Computed values

r2SCAN on HSE06 geometries predicts that the complex formed by substitutional C on the O site and substitutional Ga on the Al site in sapphire (Al<sub>2</sub>O<sub>3</sub>) (charge -1, spin 1/2, about C1 symmetry, nucleus: C with 1 Ga at 1.86 Å and 3 Al at 1.89 to 1.98 Å, part of the defect and with the most spin) (remark: in a test radical the isotropic part was over 25% off the all-electron value) has an isotropic HFCC for ¹³C of 92.6 MHz and a ¹³C anisotropic hyperfine parameter b (A∥ = a + 2b) of 67.2 MHz. rev-vdW-DF2 gives an ordered monolayer of the thiol C11H22S (R-SH → RS* + H*, R = undec-10-enyl, H* on a surface anion) on bare rutile TiO2(110) (5.23 molecules per nm², 2 per cell) (remark: sensitive to the slab's thickness; not every molecule is bonded to the surface; protons moved, so the layer isn't quite the equation's product) a n(gauche) for the tail bonds of 0 per cell, an average number of bonds between adsorbate and surface, N<sub>b</sub> of 0.5 per molecule and a S(molecule)–Ti(surface) bond length of 2.39 Å. r2SCAN-D4/SMD//B3LYP-D4 with no outer waters predicts that the substitution step from [Sb(C<sub>2</sub>H<sub>3</sub>O<sub>2</sub>)(OH)<sub>2</sub>(H<sub>2</sub>O)] + C<sub>2</sub>H<sub>4</sub>O<sub>2</sub> to [Sb(C<sub>2</sub>H<sub>3</sub>O<sub>2</sub>)<sub>2</sub>(OH)(H<sub>2</sub>O)] + H<sub>2</sub>O in water (ligand, in any protonation state: acetate) (remark: not checked against measurements, and ωB97M-V/SMD's mean absolute error on binding constants is 9.3 log units) has a common logarithm of the reaction equilibrium constant at 25 °C of -1.5. HSE gives a Si vacancy near the interface of a HfO<sub>2</sub>/SiO<sub>2</sub> bilayer on Si<sub>0.5</sub>Ge<sub>0.5</sub>(001) strained to match Si (7.4 Å deep in Si<sub>0.5</sub>Ge<sub>0.5</sub>, measured from interface 1 (upper (001) face of Si<sub>0.5</sub>Ge<sub>0.5</sub> against SiO<sub>2</sub>), 4 Si neighbours) (remark: one site in one model) a net spin polarization N↑ − N↓ in charge state -1 of 1 μ_B, a R<sub>min</sub>(Si-Si) across the vacancy (charge -1) of 2.83 Å and a maximum on-site spin moment from Hirshfeld partitioning, on Si, charge state -1 of 0.21 μ_B. r2SCAN + transition-state theory with a kT/h prefactor gives a regular O atom near the interface of Al2O3 on cation-terminated In0.5Ga0.5As(001) (0.5 Å into the amorphous Al2O3 from interface 1, the upper cation-terminated (001) face of In0.5Ga0.5As against Al2O3, total charge +1, reaction: H in a bond of the channel → H on the interface's O) (remark: one path at one site in one model; the bonds that change differ from those named; not checked against measurements) a log10(k<sub>forward</sub> [s⁻¹]), ZPE included, at 125 °C of 3.3 and a log10(k<sub>forward</sub> [s⁻¹]), ZPE included, at 400 °C of 7.4. HSE gives substitutional Tc on the Ti site in tetragonal TiSrO<sub>3</sub> (charge +1, spin 1, about C1 symmetry, nucleus: O with 1 Tc at 1.97 Å, 1 Ti at 1.99 Å and 2 Sr at 2.69 to 2.70 Å, 1.97 Å from the atom with the most spin) (remark: some of the distortion may be the host's own) a ¹⁷O A-tensor eigenvalue of smallest magnitude of -5.67 MHz, a ¹⁷O HFC principal value A<sub>ii</sub> (second largest in magnitude) of -6.55 MHz, a ¹⁷O HFC principal value A<sub>ii</sub> (greatest in magnitude) of 7.18 MHz and a core spin-polarisation contribution to A<sub>iso</sub>(¹⁷O) of 6.18 MHz. LDA + Landauer transport predicts that the bcc V(110) / bcc W(110) junction (listed from the bottom up, matched at 9:8 surface cells, strained by up to 0.1%, each crystal's close-packed rows turned from the last one's by 19°) (remark: the same calculation in r2SCAN missed its lab check; an idealized interface; its magnetic state is unsure) has a specific resistance of 1.23 fΩ m², an electron reflection coefficient R (mean), bottom V side incidence of 76.8 %, a mean probability of electron backscattering into the upper W for incidence from that side of 45.7 % and a Landauer conductance per unit cross-sectional area of 0.4993 ×10¹⁵ S/m². DD-PBE0 on HSE06 geometries gives the complex formed by substitutional F on the O site and substitutional Zr on the Hf site in polar orthorhombic HfO<sub>2</sub> (Pca2<sub>1</sub>) (charge 0, spin 1/2, on the O site with 3 Hf at a mean 2.10 Å, about C1 symmetry, nucleus: Hf with 7 O at 2.05 to 2.20 Å, 3.35 Å from the atom with the most spin) (remark: hardly checked against measurements for such a metal; the electron may be partly the host's own; the isotropic part lacks core polarization) a ¹⁷⁷Hf isotropic hyperfine parameter a<sub>iso</sub> of -5.47 MHz and a ¹⁷⁷Hf anisotropic hyperfine parameter b (A∥ = a + 2b) of 0.97 MHz. r2SCAN with HSE06 band edges predicts that interstitial C in zinc-blende ZnS (F-43m) (in the growth that favours it most, with chemical potentials relative to the elements of 0 eV for C) (remark: a lower state may be missing; not checked against measurements) has a defect formation energy at the valence band maximum (q = +2) of 3.51 eV, a defect formation energy at the valence band maximum (q = +1) of 4.05 eV, a defect formation energy at the valence band maximum (q = 0) of 5.43 eV, a defect formation energy at the valence band maximum (q = -1) of 8.05 eV, a defect formation energy at the valence band maximum (q = -2) of 11.11 eV and a defect formation energy at mid-gap of 5.43 eV. r2SCAN with semicore states predicts that a Ga atom (bonded to 4 O at 1.80 to 1.92 Å) in amorphous ternary oxide containing gallium and zinc in a mole ratio of 1 to 2 (sample 3, generated by quenching, no defect introduced) (remark: such values missed their lab check; a learned potential made the glass) has a C_Q(⁷¹Ga) of 20.2 MHz. r2SCAN+rVV10 gives a Cl adatom on Rh(100) (remark: not checked against measurements; the program warned about an electronic state) a ΔE<sub>ads</sub> from the free atom (negative = exothermic) of -4.056 eV. harmonic transition-state theory on optB88-vdW//rev-vdW-DF2 gives the reaction Si3H8* → SiH3SiH2SiH2* + H* on Si-terminated IrSi(011) (axes b < a < c) precovered with 2.5 CH2CHCH2 per nm² (cell cross-section 1.57 nm^2) (remark: the same calculation in rev-vdW-DF2 missed its lab check on clean surfaces' barriers; the saddle has no imaginary mode on a rigid slab; the layer rearranges into a higher form than its reference, and a lower one may exist; any barrier to entering the layer is left out; the saddle is mainly another motion than the bond's breaking) a log10 of the reactive sticking coefficient at 300 °C, neglecting site blocking by the layer of -3.5.